Computed values

compound & symmetry & system & method & remark & result \\
\hline
HgZn3STe3 & P3m1 & - & MS2 & doubtful: it includes the strain energy of another functional's geometry & E$_{form}$ -0.35 eV/atom \\
TiMoSe$_{3}$Te & P3m1, No. 156 & - & rVV10 & - & lowest Γ-point phonon frequency excluding acoustic modes (imaginary reported as negative) 22.26 cm-1 \\
Ba3OTe2 & P-3m1 & - & SevenNet-0 (machine-learned potential) & - & lowest Γ-point phonon frequency excluding acoustic modes (imaginary reported as negative) -124.6 cm-1 \\
Ba$_{4}$PtP & P2/m, No. 10 & +1% isotropic strain within the (010) plane & hybrid DFT (HSE06) & - & lowest Γ-point phonon frequency excluding acoustic modes (imaginary reported as negative) 46.13 cm-1 \\
CuInSiS4 & I-4 & - & MACE-MPA-0 (machine-learned potential) & - & E$_{form}$ -0.57 eV/atom \\
SiGeO$_{4}$ & P1, No. 1 & -0.5% isotropic strain within the (100) plane & LAK & - & calculated minimum direct band gap 5.283 eV \\
Zr$_{3}$C$_{2}$Si & P6$_{3}$/mmc, No. 194 & - & DFT (r2SCAN) & - & electrical resistivity at 300 K 30.4 uOhm cm \\
Ni$_{8}$Ga & I4/mmm, No. 139 & - & PBEsol+DMFT & - & calculated E$_{gap}$ 0.00 eV \\
AlN & Fm-3m & -3.6% biaxial strain in the (001) plane, other dimensions held & PET-OMat-S (machine-learned potential) & - & energy relative to the unstrained structure 41.99 meV per atom; mean biaxial stress (tension positive) -26.07 GPa \\
TlAlPAs & Cc, No. 9 & - & DFT (r2SCAN) & - & lowest Γ-point phonon frequency excluding acoustic modes (imaginary reported as negative) 49.89 cm-1 \\
SnGeSi6 & Pmm2 & - & LDA (VWN) & - & calculated minimum direct band gap 0.273 eV \\
NbVN2 & P-6 & - & hybrid DFT (HSE06) & doubtful: it includes the strain energy of another functional's geometry & E$_{form}$ -1.24 eV/atom \\
K2NaLiZn2Te4 & C222 & - & HISS & - & calculated minimum direct band gap 2.496 eV \\
GaAlNP & R3m, No. 160 & at 4 GPa & TPSS & - & calculated E$_{gap}$ 0.00 eV \\
NbRuIrCo & Pmmm & +0.8% biaxial strain in the (001) plane & DFT (r2SCAN) & - & maximum first-shell bond length around niobium 2.705 Å; out-of-plane strain normal to (001) -0.726 % \\
Li₂PbRaSe₄ & I4̄2m & - & DFT (r2SCAN) & - & lowest Γ-point phonon frequency excluding acoustic modes (imaginary reported as negative) 53.44 cm-1 \\